Computed values

When Bi3 Gd5 (Pnma, #62) is calculated with r2SCAN+rVV10, the average Bader charge of Gd is 1.06 e and the average Bader charge of Bi is -1.77 e.
When Ag2 F6 Mg1 Pd1 (C2/m, #12) is calculated with r2SCAN shifted to the HSE06 gap, the long-wavelength refractive index is 1.76, the high-frequency dielectric constant is 3.11, the index of refraction at 589 nm is 1.81, the birefringence Δn at long wavelengths is 0.062, the 589 nm birefringence is 0.087 and the constringence is 17.
We ran DFT (r2SCAN) on Bi6IrO12 (R-3) and found that its compression modulus is 76 GPa.
When Cs1 Pu1 Se3 Zn1 (Cmcm, #63) is calculated with r2SCAN+rVV10, the opposite-spin valence band edge below the VBM is 1.29 eV and the width of the fully spin-polarized energy window above the CBM is 1.04 eV.
When Sc11Nb3O24 (P1) is calculated with hybrid DFT (HSE06), the theoretical E_g^dir is 4.54 eV and the theoretical band gap with SOC is 4.52 eV.
We ran DFT (r2SCAN) on Fe1 Hf6 Si2 (P-62m, #189) and found that its Fe spin moment magnitude (with SOC) is 1.77 Bohr magnetons and its total m_s (with SOC) is 2.18 μB per formula unit.
We ran DFT (r2SCAN) on Ag1 Cu1 Pd2 (R-3m, #166) and found that its (ρλ)_max (worst transport axis) is 14.4 ×10⁻¹⁶ Ω m².
We ran DFT (r2SCAN) on Ga1 Mg3 Pd2 Y3 (P-62m, #189) and found that its interband imaginary permittivity ε″ at 0.5 eV is 74, its interband imaginary permittivity ε″ at 0.75 eV is 44, its interband imaginary permittivity ε″ at 1 eV is 29, its interband imaginary permittivity ε″ at 1.25 eV is 28, its interband imaginary permittivity ε″ at 1.5 eV is 24 and its interband imaginary permittivity ε″ at 2 eV is 20.
When Ga1 Mg1 Pt2 Sr1 (I-4m2, #119) is calculated with DFT (r2SCAN), the reflectivity at 450 nm is 46 %, the reflectivity at 550 nm is 55 %, the reflectivity at 633 nm is 56 % and the reflectivity at 650 nm is 56 %.
We ran DFT (r2SCAN) on tetragonal trinickel phosphide and found that its elastic constant C11 is 285 GPa, its elastic constant C12 is 194 GPa, its elastic constant C13 is 184 GPa, its elastic constant C33 is 299 GPa, its elastic constant C44 is 69.1 GPa and its elastic constant C66 is 80.6 GPa.
We ran DFT (r2SCAN) on Cu1 Pd7 (Fm-3m, #225) and found that its average QTAIM atomic volume of Pd is 15.0 Å^3 and its average QTAIM atomic volume of Cu is 11.4 Å^3.
We ran DFT (r2SCAN) on Y2MnCoSi2 (P-4m2) and found that its average QTAIM atomic volume of Y is 16.9 Å^3, its average QTAIM atomic volume of Mn is 12.9 Å^3, its average QTAIM atomic volume of Co is 14.5 Å^3 and its average QTAIM atomic volume of Si is 24.5 Å^3.